DFT results

amorphous gallium zinc oxide with an atomic Ga:Zn ratio of 1:1, O atom (neighbours Ga at 1.81 Å (which has 4 O), Zn at 1.92 Å (4 O), Ga at 1.95 Å (5 O)), defect-free, quenched sample 4
functional: HSE06 ΔSCF on r2SCAN geometries
remark: not checked against measurements; a learned potential made the glass
core-level O 1s binding-energy shift (relative to its element's mean in the defect-free film): 0.00 eV

amorphous indium gallium oxide with an atomic In:Ga ratio of 1:5, O atom (of a hydroxyl; neighbours Ga at 1.89 Å (which has 4 O), Ga at 1.91 Å (5 O); H at 0.972 Å; 0.97 Å from the defect) at interstitial H (charge -1; as a hydroxyl; nearest metals Ga at 2.5 Å, Ga at 2.6 Å, Ga at 2.8 Å, Ga at 3.0 Å and Ga at 3.2 Å)
functional: LAK ΔSCF on r2SCAN geometries
remark: a learned potential made the glass; metals trap two of the electrons, and in HSE06 such forms are almost never as stable as charge +1; includes a lasting rearrangement of the glass; without the cell's charged background, about 0.2 eV higher per unit of positive charge
core-level O 1s binding-energy shift (relative to its element's mean in the defect-free film): 2.08 eV